Within DFT (PBEsol), a neutral vacant O site in O3-ScNaO₂ in R3̄m (supercell size: 28 atoms, reference: pure elements) is found to have an E_f of 6.76 eV.
Neutral In on the N site (site 2 of 4) in In₂Sc₅N₇ in C2/m (supercell size: 28 atoms, reference: pure elements) was studied in PET-OMat-S+D3(BJ) (machine-learned potential), where its E_f equals 9.78 eV.
Within DFT (PBEsol), a neutral vacant W site in a sheet of WS₂ (36-atom simulation cell, W-rich chemical potentials) (remark: doubtful: it includes the strain energy of another functional's geometry) is found to have an E_f of 6.95 eV.
Within PET-OMat-S (machine-learned potential), a neutral vacant Zn site (site 1 of 2) in Zn₂CdS₃ in P3m1 (supercell size: 24 atoms, reference: pure elements) is found to have an E_f of 3.98 eV.
A neutral Mo vacancy (next to 6 Se) in WMoS2Se2 in P3m1 (36-atom cell, from the pure elements) was studied in r2SCAN+rVV10, where its E_f equals 5.72 eV.
The neutral H interstitial in ordered WGe₀.₇₅Si₁.₂₅ in Cm (supercell size: 36 atoms, reference: pure elements) was studied in PET-OMAD-S (machine-learned potential), where its E_f equals 1.00 eV.
The neutral O interstitial in ordered In₀.₇₅Ga₀.₂₅Se in P3m1 (supercell size: 32 atoms, reference: pure elements) was studied in PBE+D3(BJ), where its E_f equals -0.64 eV.
A neutral vacancy (site 1 of 4) in Si in P1̄ (supercell size: 32 atoms, reference: pure elements) was studied in spline MEAM (force field), where its E_f equals 2.60 eV.
The neutral Cu interstitial in chalcopyrite-type ZnGeP₂ (supercell size: 32 atoms, reference: pure elements) was studied in PET-MAD-S 1.6 (machine-learned potential), where its E_f equals 1.40 eV.
Within MACE-MPA-0 (machine-learned potential), a neutral vacant O site (next to 1 Cu and 1 La) in CuLaSrO₄ in I4mm (supercell size: 35 atoms, reference: pure elements) is found to have an E_f of 2.16 eV.
A neutral vacant Zn site in ordered Mg₀.₅Zn₀.₅O in P4/mmm (supercell size: 32 atoms, reference: pure elements) was studied in DFT-LDA (remark: doubtful: it includes the strain energy of another functional's geometry), where its E_f equals 3.90 eV.
The neutral H interstitial in rock salt CsF (32-atom simulation cell, F-rich chemical potentials) was studied in PBEsol+D3(BJ) (remark: doubtful: it includes the strain energy of another functional's geometry), where its E_f equals 3.00 eV.